crystal  symmetry  method  formation energy [eV per atom]
LaEuON  P4/mmm  r2SCAN meta-GGA  -2.28
orthorhombic Li2Mn2Fe7Ge9  No. 65  r2SCAN meta-GGA  -0.10